Simulation summary

Cd₃Sn₃S₄Se₂ (space group P3m1) by DFT (LDA) => ΔEf -0.52 eV/atom
La₄Al₃GaO₁₂ (space group P1̄) by DFT-r2SCAN => ΔEf -3.45 eV/atom
Sn₂TiSe₄S₂ (space group C2/m) by r2SCAN-L (remark: doubtful: it includes the strain energy of another functional's geometry) => ΔEf -0.69 eV/atom
ZnHgSn₂O₆ (space group R3) by DFT-r2SCAN => ΔEf -1.46 eV/atom
WMoPt₂Al₄ (space group Pmmm) by PET-OMAD-S (machine-learned potential) => ΔEf -0.40 eV/atom
Pr₂Co₃CuB₄ (space group C222) by DFT-PBEsol => ΔEf -0.39 eV/atom
TiMoCo₂ (space group Cmmm) by DFT-PBEsol => ΔEf -0.14 eV/atom
ZrNbRu₂ (space group P4/mmm) by PET-OMat-S (machine-learned potential) => ΔEf -0.39 eV/atom
Cs₂RbIr₃S₆ (space group Cm) by DFT-r2SCAN => ΔEf -0.83 eV/atom
Ru₃AgCu₂ (space group P4/mmm) by DFT-HSE06 => ΔEf 0.57 eV/atom
Mg6AgGa (space group I4/mmm) by OFR2 => ΔEf -0.06 eV/atom
BeCdGe₂P₄ (space group I4̄) by MACE-MPA-0 (machine-learned potential) => ΔEf -0.15 eV/atom
NbRuPdCu (space group Pmmm) by SCAN => ΔEf -0.25 eV/atom
AuAs (space group I4/mmm) by RPA@r2SCAN => ΔEf 0.16 eV/atom
Cu₂CdVS₂Se₂ (space group Fmm2) by MS-PBEl (remark: doubtful: it includes the strain energy of another functional's geometry) => ΔEf -0.41 eV/atom
Zr3Ta6BC2 (space group C2/m) by DFT-r2SCAN => ΔEf -0.42 eV/atom
Hg₂Zn₃S₃Te₂ (space group Cm) by DFT-PBEsol => ΔEf -0.43 eV/atom
NaHgI₃ (space group C2/m) by DFT-r2SCAN => ΔEf -0.93 eV/atom
YIr₂B₂C (space group I4/mmm) by PET-OMat-S (machine-learned potential) => ΔEf -0.58 eV/atom
La₃Y₃InGa₂Ge₃ (space group C2) by r2SCAN+SOC => ΔEf -0.83 eV/atom
Fr₂AgScBr₂Cl₄ (space group I4/mmm) by DFT-r2SCAN => ΔEf -2.00 eV/atom
WPt₃ (space group P4/mmm) by BEEF-vdW => ΔEf -0.21 eV/atom
LaNiCuSi₂ (space group I4̄m2) by DFT-PBEsol => ΔEf -0.72 eV/atom
Sn₂GeSiO₈ (space group Cmmm) by r2SCAN+rVV10 => ΔEf -2.10 eV/atom